DFT results

reaction Ni(iPr-amd)* + H* → Ni* + HiPr-amd* on Ni-terminated δ-Ni2Si(100) (axes b < a < c), HiPr-amd: N,N'-diisopropylacetamidine, iPr-amd: N,N'-diisopropylacetamidinate by rev-vdW-DF2 (remark: the saddle is only one stage's, and another may be higher; DFT didn't follow the whole path) => r(Ni···N) of the scissile bond in the transition structure 1.91 Å, d<sub>TS</sub>(N-H), forming bond 1.50 Å, absolute value of the transition-state imaginary frequency, frozen slab 1087 1/cm, net adsorbate charge at the transition state from Bader analysis -0.17 e, ZPE correction to E<sub>a</sub>,fwd -0.03 eV